First-principles data

Crystal	Space group	Case	Functional	Lowest phonon frequency (over a small supercell's wavevectors without the translations, negative if imaginary, at 21% shear strain) [THz]	Lowest phonon frequency (over a small supercell's wavevectors without the translations, negative if imaginary, at 28% shear strain) [THz]
C	Fd-3m	in shear on (001) along [100], other stresses relaxed	DFT-r2SCAN	16.72	12.89